DFT results

| Compound | System | Functional | Remark | Result |
|---|---|---|---|---|
| acetylacetone (enol) adsorbed on fluorinated rutile TiO2(110), with 5.2 terminal F and 5.2 bridging F per nm² | coverage 0.87 × 10¹⁴ cm⁻², molecular state | rev-vdW-DF2//r2SCAN+rVV10 | not checked against measurements; the gap nearly closes, so it's sensitive to the cell and method; depends on the slab's thickness; the surface is metastable, as it has a lower form | E_slab+ads − E_slab − E_ads,free -0.49 eV |
| 2H-phase MoSe2 (P63/mmc) with 1% As-for-Se substitution (dopant concentration 3.2×10²⁰ cm⁻³) | bulk layered compound, periodic impurities in the neutral charge state, lattice vectors from r2SCAN+rVV10 before doping, SOC off | TASK on r2SCAN+rVV10 geometries | not checked against measurements | change in VBM energy due to doping, with the host atom cores as reference 0.046 eV; unfolded spectral weight of the valence band maximum 96 %; percentage contribution of arsenic to the valence band maximum (VBM) 1.7 %; doping-induced conduction band edge shift (aligned at the host cores) 0.013 eV; spectral weight retained by the conduction band edge 99 %; proportion of the CBM wavefunction residing on As 0.1 % |